clean (0001) facet of Ru, reaction Al(iBu)3 → Al(iBu)2* + iBu* (Al(iBu)3 = triisobutylaluminium) at a full inhibitor layer of aniline (bound by aniline → C6H6N* + ½ H2; 1.9 per nm²), less one molecule per cell,, lateral cell area 1.57 nm², under 10 Pa of gas by transition-state theory on r2SCAN+rVV10 (remark: not checked against measurements; from a constrained structure, not a true saddle; with estimated vibrations) => log10(k_−1/s⁻¹) for the reverse step at 250 °C 8.7, log10 of the one-way (forward) rate per site in s⁻¹ at 250 °C, with no reverse reaction 4.2
bare Cu(111), reaction HfCp(NMe2)3 → C11H22HfN3* + H* (by C-H scission; HfCp(NMe2)3 = (cyclopentadienyl)tris(dimethylamido)hafnium) at a full inhibitor layer of butanoic acid (bound by nPrCOOH → C4H7O2* + ½ H2; 6.1 per nm²), less one molecule per cell,, 1.48 nm² cell, gas at 10 Pa by transition-state theory on r2SCAN+rVV10 (remark: not checked against measurements; a higher saddle may lie on the way; a product has no bond to the surface, and might desorb; an unconfirmed saddle; the inhibitors move aside, over an unknown barrier; with estimated vibrations) => log10(k_−1/s⁻¹) for the reverse step at 250 °C -0.3
clean (110) facet of Mo, reaction C5H14NSi* → CH2* + C4H12NSi* at a full inhibitor layer of (dimethylamino)trimethylsilane (bound by SiMe3(NMe2) → SiC5H14N* + ½ H2; 2.0 per nm²), lateral cell area: 1.54 nm² by transition-state theory on rev-vdW-DF2//r2SCAN+rVV10 (remark: r2SCAN+rVV10 missed its lab check on layers' densities and losses; the products may lie far above their lowest places; with estimated vibrations) => log10(k_−1/s⁻¹) for the reverse step at 250 °C 8.0
clean (100) surface of TiN, reaction Co(CO)3(NO) → O* + C3CoNO3*, lateral cell area 1.16 nm², under 10 Pa of gas by transition-state theory on optB88-vdW//r2SCAN+rVV10 (remark: r2SCAN+rVV10 missed its lab check on sticking probabilities; its electronic state is in doubt; other bonds change too) => log10(k_−1/s⁻¹) for the reverse step at 250 °C 0.0, log10 of the probability of reaction per gas-surface collision at 250 °C 0.0
clean (110) facet of W, reaction [C2H3O2]* + WF6 → F* + [C2H3O2]WF5* at a full inhibitor layer of acetic acid (bound by AcOH → C2H3O2* + ½ H2; 7.4 per nm²), less one molecule per cell,, lateral cell area 1.48 nm², under 10 Pa of gas by transition-state theory on rev-vdW-DF2//r2SCAN+rVV10 (remark: not checked against measurements; a higher saddle may lie on the way; an unconfirmed saddle; with estimated vibrations) => log10(k_−1/s⁻¹) for the reverse step at 400 °C -1.5
bare NiSi(010) surface, indexed in Pnma with b as the shortest axis, reaction MoO2Cl2 → MoOCl2* + O* at a full inhibitor layer of (dimethylamino)trimethylsilane (bound by SiMe3(NMe2) → SiC5H14N* + ½ H2; 0.9 per nm²), lateral cell area 1.13 nm², under 10 Pa of gas by transition-state theory on optB88-vdW//r2SCAN+rVV10 (remark: not checked against measurements; from a constrained structure, not a true saddle; the slab has a lower form; with estimated vibrations) => log10(k_−1/s⁻¹) for the reverse step at 400 °C 11.4, log10 of the one-way (forward) rate per site in s⁻¹ at 400 °C, with no reverse reaction 4.2
amorphous Al2O3 with 7.2 F per nm², reaction F* + MoCl5 → Cl* + MoFCl4, 1.11 nm² cell, gas at 10 Pa by transition-state theory on HSE06-D3(BJ)//r2SCAN+rVV10 (remark: r2SCAN+rVV10 missed its lab check on sticking probabilities; one patch of a glass that a learned potential made; other bonds change too; the slab has a lower form; with estimated vibrations) => log10(k_−1/s⁻¹) for the reverse step at 250 °C 10.1
OH-terminated amorphous HfO2 (6.7 OH nm⁻²), reaction [C4H9S]* + HfCpCl3 → Cl* + [C4H9S]Hf(C5H5)Cl2 (HfCpCl3 = trichloro(cyclopentadienyl)hafnium) at a full inhibitor layer of butanethiol (bound by BuSH + OH* → C4H9S* + H2O; 3.3 per nm²), lateral cell area 1.19 nm², under 10 Pa of gas by transition-state theory on HSE06-D3(BJ)//r2SCAN+rVV10 (remark: not checked against measurements; from a constrained structure, not a true saddle; in the adsorbed product the ligand only bridges to the surface; one patch of a glass that a learned potential made; the constraint may raise the top; the products lie above the transition state; with estimated vibrations) => log10(k_−1/s⁻¹) for the reverse step at 250 °C 9.3
bare TiSi2(001) in the C54 phase, reaction C2H5O* + H2O → EtOH + OH* at a full inhibitor layer of ethanol (bound by EtOH → C2H5O* + H*; 5.1 per nm²), lateral cell area 1.57 nm², under 10 Pa of gas by transition-state theory on r2SCAN+rVV10 (remark: this method missed its lab check on layers' densities and losses; a barrierless path may exist; other bonds change too; the reference surface relaxed to a lower form; the saddle may be that of another motion; the slab has a lower form; the surface rearranged as it relaxed) => log10(k_−1/s⁻¹) for the reverse step at 250 °C 10.4
clean (111) facet of Pt, reaction Ru(acac)3 → Ru(acac)2* + acac* (Ru(acac)3 = tris(acetylacetonato)ruthenium), lateral cell area 1.67 nm², under 10 Pa of gas by transition-state theory on r2SCAN+rVV10 (remark: this method missed its lab check on sticking probabilities; a higher saddle may lie on the way; a structure isn't fully relaxed; its electronic state is in doubt; the saddle may be that of another motion) => log10(k_−1/s⁻¹) for the reverse step at 250 °C 5.5
disordered RuO2 adlayer on Ru(0001) with surface OH coverage of 3.8 per nm² (model of native RuOx on Ru), reaction MoCl5 → MoCl4* + Cl* at a full inhibitor layer of acetylacetone (enol) (bound by Hacac + OH* → C5H7O2* + H2O; 2.5 per nm²), less one molecule per cell,, lateral cell area 1.57 nm², under 10 Pa of gas by transition-state theory on r2SCAN+rVV10 (remark: not checked against measurements; a structure isn't fully relaxed; its electronic state is in doubt; one patch of a glass that a learned potential made; with estimated vibrations) => log10(k_−1/s⁻¹) for the reverse step at 400 °C 5.2
methylated amorphous SiO2 as a model for SiOCH, with 2.8 Si–CH3 nm⁻² and 1.4 OH nm⁻², reaction [C9H17N2]* + Ru(tmm)(CO)3 → [C9H17N2]Ru(tmm)(CO)2* + CO (Ru(tmm)(CO)3 = tricarbonyl(trimethylenemethane)ruthenium) at a full inhibitor layer of 1,3-diisopropylimidazol-2-ylidene (bound by IiPr + H* → C9H17N2*; 0.7 per nm²), lateral cell area 1.45 nm², under 10 Pa of gas by transition-state theory on ωB97M-V//r2SCAN+rVV10 (remark: not checked against measurements; a higher saddle may lie on the way; a product has no bond to the surface, and might desorb; an upper limit; from a constrained structure, not a true saddle; one patch of a glass that a learned potential made; the slab may have a lower form; with estimated vibrations) => log10(k_−1/s⁻¹) for the reverse step at 250 °C 5.2
OH-terminated amorphous InGaZnO4 (6.9 OH nm⁻²), reaction O-H* + Ru(tmm)(CO)3 → O-Ru(CO)3(tmm·H)* (Ru(tmm)(CO)3 = tricarbonyl(trimethylenemethane)ruthenium) at a full inhibitor layer of aniline (bound by aniline + OH* → C6H6N* + H2O; 4.3 per nm²), less one molecule per cell,, lateral cell area 1.16 nm², under 10 Pa of gas by transition-state theory on rev-vdW-DF2//r2SCAN+rVV10 (remark: not checked against measurements; one patch of a glass that a learned potential made; other bonds change too; the slab has a lower form; with estimated vibrations) => log10(k_−1/s⁻¹) for the reverse step at 250 °C 3.7